DFT results

a tunnelling model on HSE06 + SOC predicts that substitutional As on Si site 1, coordinated by 2 Ti and 4 Si, on the film side of the interface between Si and amorphous Ti0.50Si0.50 (wide sample 4) has a log10 of the specific contact resistivity in Ω·cm² of -9.21.
a tunnelling model on r²SCAN (VASP, relaxed) predicts that silicon contacted by amorphous Ti0.33Si0.67 (sample 3) with In in place of Si at site 4 of plane 3 (4 neighboring Si atoms) has a log10 of the specific contact resistivity in Ω·cm² of -9.39.
a tunnelling model on r²SCAN (our DFT code, unrelaxed) gives silicon contacted by amorphous Ti0.50Si0.50 (sample 15) with B in place of Si at site 1 of plane 3 (4 neighboring Si atoms) a log10 of the specific contact resistivity in Ω·cm² of -9.35.
a tunnelling model on r²SCAN (VASP, unrelaxed) gives phosphorus replacing silicon at site 1 (surrounded by 2 Ge and 2 Si) in atomic layer 4 of sample 1 of an amorphous Ti0.62(Si,Ge)0.38 contact on Si0.5Ge0.5 a log10 of the specific contact resistivity in Ω·cm² of -9.49.
a tunnelling model on r²SCAN (VASP, relaxed) gives sample 11 of silicon contacted by amorphous Ti0.50Si0.50 with the Si atom at site 1 of plane 2 (adjacent to 1 Ti and 4 Si) replaced by S a log10 of the specific contact resistivity in Ω·cm² of -9.30.